With SevenNet-0 (machine-learned potential), we obtain for a (110)-oriented VCrFeSi surface [F-43m] (4.0 Å film) a specific surface energy of 2.40 J/m2.